- amorphous SiO2 with 4.1 OH per nm², reaction O-H* + HfCp2Me2 → O-Hf(C5H5)Me2* + CpH (HfCp2Me2 = bis(cyclopentadienyl)dimethylhafnium), 1.45 nm² cell, gas at 10 Pa: transition-state theory on HSE06-D3(BJ)//r2SCAN+rVV10 (remark: r2SCAN+rVV10 missed its lab check on sticking probabilities; one patch of a glass that a learned potential made; the saddle may be that of another motion; the slab has a lower form; with estimated vibrations) log10 of the rate constant from the adsorbed state in s⁻¹ at 250 °C -3.1
- the aqueous cleavage of the Si-H bond of SiH(SiH3)2-H (a cluster model of silicon) by OH⁻, 2 further explicit waters, etchant at 1 mol/L, associative path: ωB97M-V/SMD//B3LYP-D4 (remark: this method missed its lab check; the change with temperature is unreliable; rough, as its top isn't a saddle) Gibbs energy of activation at 80 °C taken as the largest increase from the reactants or any preceding minimum 71.5 kJ/mol, base-10 logarithm of the per-bond Eyring rate in s⁻¹ at 80 °C and an etchant concentration of 1 mol L⁻¹ 2.3
- gaseous P2, name: diphosphorus: B2GP-PLYP-D3(BJ)//ωB97X-D3(BJ) VIE 10.58 eV
- aqueous-phase ligand substitution [Ru(H2O)6]²⁺ + C2H4NO2⁻ → [Ru(C2H4NO2)(H2O)4]⁺ + 2 H2O, ligand, in any protonation state: glycinate: LC-ωPBE-D3(BJ)/SMD//B3LYP-D4 with no outer waters (remark: the same calculation in ωB97M-V/SMD missed its lab check; the method's mean absolute error on like measurements is 8.8 log units) log K for binding at 25 °C 20.3
- a free-standing (100) film of 2 cation layers cut from polar orthorhombic (Pca21) ZrO2, polar axis c, with 2 × (O replaced by 2 F) on each face per 26 Å² cell: one-shot HSE06 on r2SCAN+rVV10 orbitals and geometries (remark: not checked against measurements; the k-mesh can miss a band edge) electron affinity from the bulk CBM, averaged over both surfaces 4.75 eV
- rutile tin dioxide (P42/mnm), tungsten interstitial (W_i): r²SCAN (remark: the guest may have taken a host atom's site) dNN(W–O) at q = +6 1.78 angstrom
- amorphous indium gallium zinc oxide with an atomic ratio of In:Ga:Zn = 1:1:2, O atom (neighbours Zn at 1.94 Å (which has 4 O), Ga at 1.98 Å (4 O), In at 2.24 Å (5 O), In at 2.32 Å (6 O); 2.32 Å from the defect) at an O vacancy (charge +2; the missing O was bonded to 2 Ga and 1 Zn; nearest metals Ga at 2.1 Å, Zn at 2.4 Å, Zn at 3.1 Å, Ga at 3.2 Å and Zn at 3.5 Å): LAK on r2SCAN geometries (remark: such values missed their lab check; a learned potential made the glass; the sign means little, as η is near 1) NQCC C_Q for ¹⁷O 2.57 MHz, quadrupolar asymmetry 0.97
- amorphous SiOCN with 11 at.% H (Si40O40N18C10H14 model), reaction Si-N + H2O → Si-OH + H-N of one molecule with one Si-N bond, at one 1.73 Å bond picked as typical, with the attacked Si bonded to 2 O, 1 N and 1 C, and the leaving N to 3 Si at angles of 116° and 118° to the bond, at the transition state: r2SCAN+rVV10 (remark: the glass is a bond-switching model; the attacked bond doesn't fully break; a higher saddle may lie on the way) imaginary frequency ν‡ with the rest of the glass network frozen 562 cm⁻¹, Si–N distance (attacked atom to leaving atom) 1.88 angstrom, r(Si_attacked–O_molecule) 1.97 angstrom, r(O_mol···H_transferred) 1.34 angstrom, leaving N–transferred H separation 1.17 angstrom
- gas-phase ion-pair formation e⁻ + AlH(OiPr) → Al(OiPr)⁺ + H⁻ + e⁻: CCSD(T)//ωB97X-D3(BJ) (remark: not checked against measurements) thermodynamic threshold energy at 0 K 9.28 eV
- 2H-molybdenum disulfide (P63/mmc), chlorine-for-sulfur substitution paired with a hydrogen interstitial (Cl_S–H_i), 2H polytype, at the measured lattice, charge 0, Cs symmetry, atom: the defect's H, with 1 Mo and 1 Cl as neighbours: r²SCAN highest local vibrational mode (LVM) frequency with only this atom allowed to move 2124 cm⁻¹, second-highest vibrational wavenumber from the single-atom partial Hessian (all other atoms frozen) 721 cm⁻¹, lowest principal Einstein frequency of the atom with the rest of the lattice held fixed 613 cm⁻¹
- gas-phase reaction Al(dmap)(CH3)2 → Al(CH3N(CH3)CHCH(CH3)O)(CH3) + CH4, dmap: 1-dimethylamino-2-propoxide: PBE0-D3(BJ) ν‡ (magnitude of the imaginary frequency) 715 cm⁻¹, C–H distance in the transition state, breaking bond 1.78 angstrom, Al–C distance in the transition state, breaking bond 2.248 angstrom, length of the forming C-H bond in the transition state 1.263 angstrom
- the reaction RuH(PF3)3* → RuH(PF3)2* + PF3* on Ru/Si-terminated CsCl-type RuSi(110): optB88-vdW//rev-vdW-DF2 (remark: the same calculation in rev-vdW-DF2 missed its lab check) activation barrier relative to the adsorbed reactant 0.82 eV